- dissociative electron capture by gaseous GaHFCl to give GaFCl⁻ and atomic hydrogen: PBE0-D3(BJ)//ωB97X-D3(BJ) (remark: not checked against measurements) thermochemical threshold at 0 K 0.28 eV
- formation of rearranged Ge(OAc)⁻ and neutral OAc by DEA to gaseous Ge(OAc)2: ωB97M-V//ωB97X-D3(BJ) (remark: not checked against measurements) thermochemical threshold at 0 K 3.58 eV
- gas-phase dissociative electron attachment e⁻ + Sn(CH2Ph)Cl3 → Sn(CH2Ph)Cl2⁻ + Cl: ωB97M-V//ωB97X-D3(BJ) (remark: not checked against measurements) thermochemical threshold at 0 K 0.39 eV
- gas-phase dissociative ionization e⁻ + HfCl(OEt) → Hf(OEt)⁺ + Cl + 2 e⁻: r²SCAN-D4//ωB97X-D3(BJ) (remark: not checked against measurements; the spin-orbit correction may lower a closed shell slightly too much) thermochemical threshold at 0 K 11.29 eV
- gas-phase ion-pair formation e⁻ + AuMe(C2H4) → AuMe⁻ + C2H4⁺ + e⁻: CCSD(T)//ωB97X-D3(BJ) (remark: not checked against measurements) thermochemical threshold at 0 K 11.01 eV
- the gas-phase dissociative ionization e⁻ + Se(NEtMe)(OH) → Se(OH)⁺ + NEtMe + 2 e⁻: r²SCAN-D4//ωB97X-D3(BJ) (remark: not checked against measurements) thermochemical threshold at 0 K 11.13 eV
- gas-phase dissociative electron attachment e⁻ + GeMe4 → GeMe3 + CH3⁻: ωB97M-V//ωB97X-D3(BJ) (remark: not checked against measurements) thermochemical threshold at 0 K 3.39 eV
- e + GeF2(NH2) → F + GeF(NH2)+ + 2e (dissociative ionization, gas phase): r²SCAN-D4//ωB97X-D3(BJ) (remark: not checked against measurements) thermochemical threshold at 0 K 12.90 eV
- dissociative electron capture by gaseous ZnCl(NiPr2) to give Zn(NiPr2)⁻ and atomic chlorine: PBE0-D3(BJ)//ωB97X-D3(BJ) (remark: not checked against measurements) thermochemical threshold at 0 K 3.40 eV
- gas-phase ion-pair formation e⁻ + SiI(NMe2)2 → Si(NMe2)2⁺ + I⁻ + e⁻: PBE0-D3(BJ)//ωB97X-D3(BJ) (remark: not checked against measurements) thermochemical threshold at 0 K 6.10 eV
- gas-phase dissociative electron attachment e⁻ + WF5(NEt2) → WF4(NEt2) + F⁻: ωB97M-V//ωB97X-D3(BJ) (remark: not checked against measurements) thermochemical threshold at 0 K 1.01 eV
- F⁻ formation from gaseous CFBrI2 by electron-induced ion-pair dissociation, leaving CBrI2⁺: B2GP-PLYP-D3(BJ)//ωB97X-D3(BJ) (remark: not checked against measurements) thermochemical threshold at 0 K 8.30 eV
- gas-phase dissociative electron attachment e⁻ + InMe2(AsH3) → InMe2⁻ + AsH3: PBE0-D3(BJ)//ωB97X-D3(BJ) (remark: not checked against measurements) thermochemical threshold at 0 K -0.94 eV
- gas-phase dissociative ionization e⁻ + GeMe3(OMe) → GeMe3⁺ + OCH3 + 2 e⁻: B2GP-PLYP-D3(BJ)//ωB97X-D3(BJ) (remark: not checked against measurements) thermochemical threshold at 0 K 10.31 eV
- the gas-phase ion-pair formation e⁻ + SnMe3(CH2tBu) → SnMe3⁻ + CH2tBu⁺ (rearranged) + e⁻: PBE0-D3(BJ)//ωB97X-D3(BJ) (remark: not checked against measurements) thermochemical threshold at 0 K 7.71 eV
- the gas-phase dissociative ionization e⁻ + COCl2 → ClCO⁺ + Cl + 2 e⁻: CCSD(T)//ωB97X-D3(BJ) (remark: not checked against measurements) thermochemical threshold at 0 K 11.54 eV
- SF3Cl⁺ (weakly bound adduct) + F⁻ channel in electron-impact dipolar dissociation of gas-phase SF4Cl: ωB97M-V//ωB97X-D3(BJ) (remark: not checked against measurements) thermochemical threshold at 0 K 8.86 eV
- the gas-phase dissociative ionization e⁻ + MgH(OEt) → Mg(OEt) + H⁺ + 2 e⁻: CCSD(T)//ωB97X-D3(BJ) (remark: not checked against measurements) thermochemical threshold at 0 K 16.57 eV
- gas-phase dissociative ionization e⁻ + SiMe2(NC4H8) → SiMe(NC4H8)⁺ + CH3 + 2 e⁻, ligand: pyrrolidino: B2GP-PLYP-D3(BJ)//ωB97X-D3(BJ) (remark: not checked against measurements) thermochemical threshold at 0 K 9.33 eV
- gas-phase dissociative electron attachment e⁻ + HfCp2Cl2 → HfCp2Cl⁻ + Cl: B2GP-PLYP-D3(BJ)//ωB97X-D3(BJ) (remark: not checked against measurements) thermochemical threshold at 0 K 4.24 eV
- gas-phase dissociative electron attachment e⁻ + GeH2(tBu) → GeH2 + tBu⁻: ωB97M-V//ωB97X-D3(BJ) (remark: not checked against measurements) thermochemical threshold at 0 K 1.87 eV
- the gas-phase ion-pair formation e⁻ + WO2(NH2)2 → WO(NH2)2⁺ + O⁻ + e⁻: r²SCAN-D4//ωB97X-D3(BJ) (remark: not checked against measurements) thermochemical threshold at 0 K 12.87 eV
- electron attachment to an isolated HfF(NH2) molecule with dissociation into neutral HfF and the NH2⁻ anion: B2GP-PLYP-D3(BJ)//ωB97X-D3(BJ) (remark: not checked against measurements; the spin-orbit correction may lower a closed shell slightly too much) thermochemical threshold at 0 K 3.79 eV
- the gas-phase dissociative electron attachment e⁻ + GaCl(OH) → GaCl + OH⁻: ωB97M-V//ωB97X-D3(BJ) (remark: not checked against measurements) thermochemical threshold at 0 K 0.27 eV